Calculations on a 4-atom Ag cluster on Si(100)-(2×1), with one H on each dimer atom (lowest form found, unreacted with the surface) with DFT-PBEsol (remark: the same calculation in r2SCAN+rVV10 missed its lab check; rests on an intact structure that is metastable against reacting with the surface; the flat form isn't level) yield a binding energy per atom against isolated adatoms (positive if bound) of 0.45 eV, an energy to detach one atom as an isolated adatom of 0.83 eV, an energy per atom relative to the bulk metal of 1.13 eV, a binding energy per atom against free atoms (positive if bound) of 1.96 eV and an energy to split into adsorbed clusters of 2 and 2 atoms of 0.80 eV. With DFT-PBEsol, we obtain for Ag_2 on TiN(111):F, with F in all sites of the next N layer (lowest-energy structure found, unreacted with the surface) (remark: the same calculation in r2SCAN+rVV10 missed its lab check; an idealized termination) a binding energy per atom against isolated adatoms (positive if bound) of 0.99 eV, an energy to detach one atom as an isolated adatom of 1.97 eV, an energy per atom relative to the bulk metal of 2.06 eV and a binding energy per atom against free atoms (positive if bound) of 1.03 eV.